Zr replacing Hf (Zr_Hf) (site 1 of 4) in TiHf₄NbC₆ (space group P3m1, #156) (1 in 16) was studied in HSE06, where its electronic density of states near the Fermi level (within about 0.4 eV) equals 0.154 states/eV per atom. B substituting for Zn (site 1 of 2) in monoclinic ZnAs2 (1 in 16) was studied in HSE06, where its calculated maximum gap around the Fermi energy equals 0.865 eV and its calculated HOMO-LUMO gap equals 0.000 eV. Measurements on undoped ZnAs2 (P21/c) find a band gap of 0.9 eV (298 K). The (010) surface of Al2O3 (space group P21/c) (18.0 Å film) was studied in rSCAN (remark: doubtful: it includes the strain energy of another functional's geometry), where its surface energy γ equals 1.4 J/m2. In the lab, Al2O3 (phase not stated) shows a mean surface energy of 0.905 J/m² (polycrystal). Within LDA, Hf substituting for Mg in zinc-blende MgSe (space group F-43m) (1 in 27) (remark: doubtful: it includes the strain energy of another functional's geometry) is found to have a substitutional energy of 3.2 eV.